[DFT-r2SCAN] Si₃Ge:N (P-4m2, [N] = 2.5×10²⁰ cm⁻³, 0.694% of Si sites), ordered alloy, periodic array of neutral dopants, site beside 4 Si, at the undoped r2SCAN lattice, site symmetry m (remark: not checked against measurements): mean nearest-neighbor distance of N = 2.174 Å, shortest nearest-neighbor distance of N = 1.840 Å, longest nearest-neighbor distance of N = 3.157 Å, displacement of N from the lattice site = 0.60 Å, magnetic moment per dopant = 1 μB, mean nearest-neighbor distance of the replaced atom in the undoped host = 2.362 Å